Computed values

Sc5CoNi4 intermetallic (P4/mmm, #123), (110)-oriented surface, film thickness 8.8 Å by GGA-PBEsol -> N(E) within ~0.2 eV of EF 0.632 states/eV per atom, max. atomic spin moment ms 0.000 μ_B
Be4B (P4/nmm), (100) surface, 10.0 Å film by r²SCAN -> specific surface energy 2.09 J/m2
Tl3CO3F (P63/m) by HSE -> calculated largest Eg near the Fermi energy 3.505 eV, calculated energy separation between the highest filled and lowest empty states 3.505 eV
L12 VRh3, Ce_V, 1 of 8 replaced by PET-OMat-S (machine-learned potential) -> substitution energy -0.30 eV
MgMnBi2S4Br2 (C2/m, #12) by r2SCAN+SOC (remark: not the ground state) -> net spin moment 0.50 μB/atom
Ni3P (nickel phosphide), slab model of the (001) surface, around 10 angstroms thick, outermost nickel swapped out for cobalt by HSE -> N(E) within ~0.2 eV of EF 0.323 states/eV per atom, spin polarisation near the Fermi level 8.71 %, max. atomic spin moment ms 1.756 μ_B
FrK2H3 (francium potassium hydride) (P-3m1, #164), (11-20)-oriented surface, film thickness 8.3 Å by HSE -> CBM depth below vacuum 0.79 eV
BaLaTi2O5 (P4/mmm), Hf substituting for Ba, 1 in 4 by r2SCAN+D3(BJ)+SOC -> substitution energy 4.48 eV
CaLa4Au5 intermetallic, slab model of the (110) surface, ~10 Å slab cut parallel to the {110} planes of the cubic parent structure by vdW-DF3-opt2 -> work function 3.12 eV
Mn2SnS4 (manganese tin sulfide) (Cmmm, #65), Br_S (5-fold site), 1 of 16 replaced by PET-OMat-S (machine-learned potential) -> substitution energy 0.23 eV
MgLaSn intermetallic (I4/mmm, #139) by r2SCAN+SOC (remark: doubtful: it includes the strain energy of another functional's geometry) -> enthalpy of formation -0.71 eV per atom
MnGaSn intermetallic (I4/mmm, #139), (001)-oriented surface, film thickness 12.2 Å by PBEsol+SOC -> net spin moment 0.77 μB/atom
VMoF6 (vanadium molybdenum fluoride) (R-3, #148), (10-10)-oriented surface, film thickness 4.5 Å by GGA-PBEsol -> specific surface energy 0.54 J/m2
GaAl4PAs4 (Imm2), (100) surface, 8.0 Å film by r2SCAN+D4 (remark: doubtful: it includes the strain energy of another functional's geometry) -> specific surface energy 0.97 J/m2
Cs2CuMnCl6 (I4/mmm), neutral H interstitial, 30-atom cell, from the pure elements by r2SCAN+rVV10 (remark: doubtful) -> formation energy 0.46 eV
TiNi2CuAl2 intermetallic (Amm2, #38), (010)-oriented surface, film thickness 8.5 Å by r2SCAN+rVV10 -> work function 4.59 eV